Computed values

Within transition-state theory on HSE06-D3(BJ)//r2SCAN+rVV10 with a CCSD(T) cluster correction, the reaction O-H* + BEt3 → O-BEt2* + C2H6 (first ligand exchange) on OH-terminated α-cristobalite SiO2(101) with 4.9 OH nm⁻² as single silanols (lateral cell size 1.63 nm²) (remark: r2SCAN+rVV10 missed its lab check on barriers) is found to have a log10 k for the surface reaction of the adsorbed reactant (k in s⁻¹, 100 °C) of -1.9, a log10 k for the surface reaction of the adsorbed reactant (k in s⁻¹, 200 °C) of 1.1, a log10 k for the surface reaction of the adsorbed reactant (k in s⁻¹, 300 °C) of 3.0 and a log10 k for the surface reaction of the adsorbed reactant (k in s⁻¹, 400 °C) of 4.3.